DFT results

Task: estimate the rMS-RPBEl result for ScYAsTe in Cm (remark: doubtful: it includes the strain energy of another functional's geometry).
Answer: ΔE_mix vs. R-3m Sc2AsTe and R-3m Y2AsTe 12.44 meV atom⁻¹